compound & space group & case & theory & remark & result \\
\hline
cubic BaZrO3 & Pm-3m & +2% biaxial strain in the (110) plane, other dimensions held & MACE-MPA-0+D3(BJ) (machine-learned potential) & - & energy relative to the unstrained cell 13.16 meV/atom; mean in-plane stress, positive in tension 6.603 GPa \\
S3 Te1 Zr2 & Pmn2$_{1}$ & under biaxial strain of -3% in the (010) plane & rev-vdW-DF2 & - & energy relative to the unstrained cell 21.23 meV/atom; mean in-plane stress, positive in tension -4.612 GPa \\
wurtzite ZnO & P63mc & -1.2% uniaxial strain along [0001] & CHGNet 0.3.0 (machine-learned potential) & - & energy relative to the unstrained cell 0.648 meV/atom; uniaxial stress, positive in tension -1.497 GPa \\
ScInN2 & Cm & -1.2% uniaxial strain along [100] & DFT (PBEsol) & - & energy relative to the unstrained cell 1.440 meV/atom; uniaxial stress, positive in tension -3.132 GPa \\
Nb1 P2 Ta1 & Imm2 & under biaxial strain of +1.6% in the (001) plane & DFT (PBE) & - & energy relative to the unstrained cell 9.261 meV/atom; mean in-plane stress, positive in tension 5.656 GPa \\
As3 Cl3 Cs4 & Cm & under biaxial strain of -2% in the (001) plane & DFT (PBEsol) & - & energy relative to the unstrained cell 1.621 meV/atom; mean in-plane stress, positive in tension -0.303 GPa \\
w-aluminum nitride & - & under biaxial strain of -1.5% in the (0001) plane & LAK & - & energy relative to the unstrained cell 7.769 meV/atom; mean in-plane stress, positive in tension -7.983 GPa \\
Ta2O5 & Pmm2 & +1.6% biaxial strain in the (001) plane, other dimensions held & SevenNet-l3i5 (machine-learned potential) & doubtful & energy relative to the unstrained cell 10.25 meV/atom; mean in-plane stress, positive in tension 7.706 GPa \\
brookite titanium dioxide & Pbca & +3.6% shear deformation between [010] and [001] & Buckingham (force field) & - & energy relative to the unstrained cell 6.760 meV/atom; shear stress 5.682 GPa \\
Ge1 Sn7 & P-43m & [110] axis strained by +1.6%, remaining dimensions unchanged & GFN1-xTB (tight binding) & - & energy relative to the unstrained cell 2.466 meV/atom; uniaxial stress, positive in tension 1.416 GPa \\
scandium aluminate & R3c & +1.6% (0001) biaxial strain, out-of-plane dimension fixed & DFT-LDA & - & energy relative to the unstrained cell 8.417 meV/atom; mean in-plane stress, positive in tension 8.888 GPa \\
Ba1 Hf2 O6 Sr1 & P4/mmm & under biaxial strain of +1.6% in the (110) plane & PET-OMAD-S (machine-learned potential) & - & energy relative to the unstrained cell 6.966 meV/atom; mean in-plane stress, positive in tension 4.846 GPa \\